Simulation summary

## (001) WTaAs3 surface (C2/m), 8.0 Å film
vdW-DF3-opt1 results
work function: 4.75 eV

## (110) CaZn2Al2 surface (P4/nmm), 6.2 Å film
HSE06 results
work function: 3.70 eV

## Pt2AuGa2 (P4/mbm), (100) surface, 3.7 Å film
r²SCAN results
surface energy: 1.45 J/m²

## (100) BaMn2Ge2 surface (I4/mmm), 6.0 Å film
HSE06 results
calculated band gap: 0.00 eV

## (11-20) IrRhCoCu surface (P3m1), 7.9 Å film
optB88-vdW results
density of states within about 0.2 eV of the Fermi level: 1.292 states/eV per atom
spin polarisation near the Fermi level: -13.70 %
largest spin moment on one atom: 1.791 μB

## W2Se3Te (P2/m), As substituting for Te, 1 in 4
HSE06+D3(BJ) results
calculated gap between filled and empty levels: 0.000 eV

## Ga4AlN5 (Imm2), O_{N} (next to 4 Ga), 1 in 25
r²SCAN results
lattice constant a: 3.171 Å
lattice constant b: 15.87 Å
lattice constant c: 4.482 Å
mean distance from the doped site to its 4 nearest neighbours: 2.019 Å
change in volume per atom: 0.870 %

## (100) ZrAuAl2 surface (Cmcm), 10.2 Å film
PBEsol results
work function: 4.42 eV

## (110) V4Mo5 surface (I4/mmm), 6.5 Å film
r²SCAN results
mean distance to the nearest neighbour: 2.601 Å
distance between the film's outermost nuclei: 4.242 Å
shortest distance between two atoms: 2.565 Å

## Cd4Hg2SeSTe4 (C222)
PET-OMat-S (machine-learned potential) results
volume: 33.6 Å³ per atom

## lutetium pyrosilicate (Lu2Si2O7) (P21/m), neutral v_{O} (site 3 of 5), 44-atom cell, from the pure elements
r²SCAN results
formation energy: 5.92 eV

## cadmium iodide (CdI2) (R-3m), freestanding sheet, 2 layers
HISS results
electron effective mass: 0.43 electron masses

## (110) V2RhPt3 surface (Pmm2), 6.6 Å film
r²SCAN results
work function: 5.15 eV

## InGa3Te2Se2 (R3m), Fe_{Ga} (next to 1 Ga and 3 Se), 1 in 12
r2SCAN+rVV10 results
remark: doubtful: the moment doesn't fit the electron count, so bands are partly filled on this k-mesh
net spin moment of the cell: 4.873 μB
largest spin moment on one atom: 3.650 μB

## LaRu2Si2N (I4/mmm), (100) surface, 6.1 Å film
SCAN+rVV10 results
density of states within about 0.2 eV of the Fermi level: 0.440 states/eV per atom

## Mg3CdZn4S8 (Cm), neutral S_{i}, 32-atom cell, from the pure elements
HSE06 results
remark: doubtful: it includes the strain energy of another functional's geometry
formation energy: 1.85 eV